According to DFT (r2SCAN), the recoil ejection of HfF5 from the surface of rearranged form of amorphous HfO2 with F, then modified (O replaced by 2 F: 5.0 per nm²) (kick along the outward normal to the group HfF5 as a whole with ligands that it shared with its neighbours, which has 2 Hf-F and 4 F-Hf bonds to the surface and whose Hf lies 1.82 Å below the highest atom, 1.19 nm² cell at 0 K) (remark: a learned potential made the glass) has a mean Bader charge of the Hf bonded to it (before the kick) of 2.74 e.